Pt<sub>6</sub>SiGe<sub>2</sub> [P-6] by PET-OMat-S (machine-learned potential) (remark: doubtful: the cell and its end members may not have kept one structure) → mixing energy relative to Pt<sub>2</sub>Si and Pt<sub>2</sub>Ge in the P-62m structure 4.583 meV per atom